Within GGA-PBE, WNa2O4 (space group Fd-3m) (biaxial ε∥ = +2.4%, (001) plane) is found to have a mh* (harmonic average over directions) of 4.410 m0, an E_strained − E_unstrained of 4.265 meV per atom and an average in-plane stress (tensile positive) of 2.043 GPa.
YTaO4 (space group P-4m2) (at 6 GPa) was studied in GGA-PBEsol, where its mh* (harmonic average over directions) equals 1.270 m0.
Within RPBE, Al3PAs2 (space group Cmc2_1) (uniaxially strained by +3% along [010], zero transverse strain) is found to have a mh* (harmonic average over directions) of 0.350 m0.
TiSiO4 (space group F-43m) (at 6 GPa) was studied in WC (remark: doubtful), where its mh* (harmonic average over directions) equals 1.612 m0.